Simulation summary

* Na2Zn(CO3)2 (R-3): HSE06 hybrid DFT calculated lowest direct bandgap 6.36 eV
* RbLuSe2 (R-3m): r²SCAN+rVV10 calculated lowest direct bandgap 3.12 eV
* Na4BeP2 (R-3m): HSE06 hybrid DFT calculated lowest direct bandgap 1.83 eV
* K2PbO3 (Cmc21): HSE06 hybrid DFT calculated lowest direct bandgap 2.78 eV, calculated fundamental gap including spin–orbit effects 2.78 eV, ρ 4.94 g/cm^3, decomposition energy (negative if stable) -31 meV/atom